First-principles data

formula  system  theory  remark  result
near-interfacial O vacancy in the Al₂O₃/GaAs(001) heterostructure (As-terminated substrate)  depth 2.2 Å into a-Al₂O₃ above interface 1, the upper GaAs(001) face with As termination, bonded to 4 Al  TASK  one site in one model; a metastable level in HSE06; a nearby site is lower; a lower state of another sort isn't counted; includes a wider rearrangement of the stack; not converged with the cell's size; a lower structure may be missing; the same calculation in HSE06 missed its lab check  thermodynamic charge transition level ε(+2/+1) referenced to the GaAs valence band maximum 0.46 eV
near-interface V_Ga at HfO₂/GaAs(110)  3.3 Å into GaAs from interface 2, lower (110) face of GaAs against HfO₂, site bonded to 4 As  HISS  one site in one model; a metastable level in HSE06; the defect moves or rebonds away from this site; includes a wider rearrangement of the stack; not converged with the cell's size; the same calculation in HSE06 missed its lab check  thermodynamic charge transition level ε(+3/+2) referenced to the GaAs valence band maximum 0.67 eV